Computed values

Q: What does DD-RSH-CAM give for a Ga substitutional on Ba (GaBa) in tetragonal perovskite barium metatitanate (remark: the perfect host is probably unstable at 0 K; this method missed its lab check)?
A: The max. stable charge state q is 1 e and the lowest value of q among the stable charge states is -1 e.

Task: estimate the r2SCAN meta-GGA result for slip by 1/3[-12-10] on the (10-10) plane in gallium monophosphide (GaP) (space group P6_3mc) (between atomic planes 2.22 Å apart).
Answer: length of the slip vector, b 3.842 Å

Task: estimate the rev-vdW-DF2//r2SCAN+rVV10 result for the reaction aniline → C6H6N* + H* (by C-H scission) on clean Rh(111) surface (0.99 nm² cell) (remark: not checked against measurements; its electronic state is in doubt; r2SCAN+rVV10's magnetism here may be an artefact).
Answer: adsorbed-product state energy with respect to the isolated reactants -2.09 eV

Task: estimate the optB88-vdW//rev-vdW-DF2 result for star-C4 adsorbed on Si-terminated NiSi2(111) (star-C4: three bare carbon atoms around a fourth) (remark: the same calculation in rev-vdW-DF2 missed its lab check; the surface itself rearranges).
Answer: ΔE_form (ref. CH4(g) and H2(g)) 10.26 eV

Task: estimate the transition-state theory on ωB97M-V//r2SCAN+rVV10 result for the reaction O-H* + AlCl3 → O-AlCl2* + HCl at a full inhibitor layer of (dimethylamino)trimethylsilane (bound by SiMe3(NMe2) + H* → SiC3H9* + C2H7N; 2.8 per nm²) on a-SiO2 with a surface OH coverage of 4.1 per nm² (1.45 nm² cell, gas at 10 Pa) (remark: not checked against measurements; one patch of a glass that a learned potential made; the slab has a lower form; with estimated vibrations).
Answer: common logarithm of the forward reaction rate coefficient (per second, from the adsorbed state) at 250 °C 1.7

Q: What does r2SCAN+rVV10 give for w-GaN:Sb with Sb at 16.7% of cation sites (stress-free, one quasi-random Ga40Sb8N48 cell) (remark: the gap is narrow, which makes responses unsure)?
A: The effective polar optical phonon frequency in the plane normal to c is 393 cm⁻¹ and the effective IR-active phonon frequency for E ∥ c is 401 cm⁻¹.

Task: estimate the r2SCAN meta-GGA result for an O atom (of a hydroxyl; neighbours In at 2.07 Å (which has 5 O), In at 2.26 Å (7 O); H at 0.983 Å; 0.98 Å from the defect) at interstitial H (charge -1; as a hydroxyl; nearest metals In at 2.4 Å, In at 2.5 Å, In at 2.9 Å, Ga at 2.9 Å and Ga at 3.3 Å) in a-InGaZnO (In:Ga:Zn = 3:1:1) (remark: not checked against measurements; a learned potential made the glass; metals trap two of the electrons, and in HSE06 such forms are almost never as stable as charge +1; without the cell's charged background, about 0.2 eV higher per unit of positive charge; with the core hole its sign may differ).
Answer: O 1s binding energy shift in the initial-state approximation, relative to the O mean in the pristine film -0.10 eV and O 1s binding energy shift in the initial-state approximation, relative to the same atom without the defect -0.53 eV

Q: What does ωB97M-V//r2SCAN+rVV10 give for Mo(CO)6 adsorbate on the (010) face of fluorinated β-Ga2O3, 2.9 terminal F/nm² and 8.7 bridging F/nm² (coverage 0.73 per nm², intact) (remark: not checked against measurements; the surface is metastable, as it has a lower form)?
A: The adsorption energy, negative when adsorption is favourable is -1.07 eV.